DFT results

crystal  space group  functional  result
Ba2GeS3F2  Pnma  DFT (r2SCAN)  occupation n_5p per Ba atom 6.0; occupied Ba 5p band center relative to the valence band maximum -11.04 eV; occupation n_4s per Ge atom 1.2; occupied Ge 4s band center relative to the valence band maximum -9.46 eV; occupation n_4p per Ge atom 1.9; occupied Ge 4p band center relative to the valence band maximum -4.75 eV
YNi4Al8  I4/mmm  DFT (r2SCAN)  occupation n_4d per Y atom 2.5; centroid of the occupied Y 4d PDOS (EF = 0) -2.75 eV; occupation n_3d per Ni atom 8.9; centroid of the occupied Ni 3d PDOS (EF = 0) -2.39 eV; occupation n_3p per Al atom 2.3; centroid of the occupied Al 3p PDOS (EF = 0) -4.09 eV
CrMn3  P-4m2  DFT (r2SCAN)  occupation n_3d per Cr atom 5.1; centroid of the occupied Cr 3d PDOS (EF = 0) -2.30 eV; occupation n_3d per Mn atom 5.6; centroid of the occupied Mn 3d PDOS (EF = 0) -2.99 eV
C20H11Cl2F3N4  P-1  r²SCAN+rVV10  occupation n_3p per Cl atom 5.0; occupied Cl 3p band center relative to the valence band maximum -3.94 eV; occupation n_2p per F atom 5.1; occupied F 2p band center relative to the valence band maximum -6.50 eV
Gd2AgAl3  R-3m  DFT (r2SCAN)  occupation n_3p per Al atom 2.3; centroid of the occupied Al 3p PDOS (EF = 0) -2.92 eV
Ti2AlB6  P6/mmm  DFT (r2SCAN)  occupation n_3d per Ti atom 2.8; centroid of the occupied Ti 3d PDOS (EF = 0) -3.02 eV; occupation n_3p per Al atom 1.4; centroid of the occupied Al 3p PDOS (EF = 0) -8.33 eV; occupation n_2p per B atom 2.7; centroid of the occupied B 2p PDOS (EF = 0) -5.26 eV
Ni6Cu5Sb  P2/m  DFT (r2SCAN)  occupation n_5p per Sb atom 3.6; centroid of the occupied Sb 5p PDOS (EF = 0) -5.43 eV
Rb2SnTe3  P-1  r²SCAN+rVV10  occupation n_4p per Rb atom 6.0; occupied Rb 4p band center relative to the valence band maximum -10.71 eV; occupation n_5s per Sn atom 1.3; occupied Sn 5s band center relative to the valence band maximum -7.53 eV; occupation n_5p per Sn atom 2.3; occupation n_5s per Te atom 1.8
CaLa3Sn2  Ibam  DFT (r2SCAN)  occupation n_5p per Sn atom 3.2; centroid of the occupied Sn 5p PDOS (EF = 0) -1.60 eV
Zr6InGa  P4/mmm  DFT (r2SCAN)  occupation n_4s per Ga atom 1.1; centroid of the occupied Ga 4s PDOS (EF = 0) -6.75 eV; occupation n_4p per Ga atom 2.5; centroid of the occupied Ga 4p PDOS (EF = 0) -2.33 eV
HoNiGe  Pnma  DFT (r2SCAN)  occupation n_5d per Ho atom 2.2; centroid of the occupied Ho 5d PDOS (EF = 0) -2.70 eV; occupation n_3d per Ni atom 8.8; centroid of the occupied Ni 3d PDOS (EF = 0) -1.86 eV; occupation n_4s per Ge atom 1.3; centroid of the occupied Ge 4s PDOS (EF = 0) -8.98 eV
AcMgZn2In  I-4m2  DFT (r2SCAN)  occupation n_5s per In atom 1.4; centroid of the occupied In 5s PDOS (EF = 0) -5.61 eV; occupation n_5p per In atom 3.1; centroid of the occupied In 5p PDOS (EF = 0) -2.24 eV